Compound & Space group & System & Functional & Remark & E$_f$ [eV] \\
\hline
SnGa$_2$Y$_5$ & #69 & neutral vacant Y site (3-fold site), 32-atom cell, μ$_i$ = μ$_i$(pure element) & LDA & doubtful: it includes the strain energy of another functional's geometry & 2.5 \\